Calculated properties

Compound & Case & Theory & Remark & E_c^nl contribution to E_ads [eV] & ΔE_ZPE on adsorption [eV] & Maximum adsorbate vibrational wavenumber (harmonic approximation) [cm-1] \\
\hline
WCl5 adsorbed on fluorinated rutile SnO2(110), with 4.7 terminal F and 4.7 bridging F per nm² & coverage 0.78 per nm², intact & r2SCAN+rVV10 & a self-trapped state could be lower; the gap nearly closes, so it's sensitive to the cell and method & -0.48 & 0.04 & 445 \\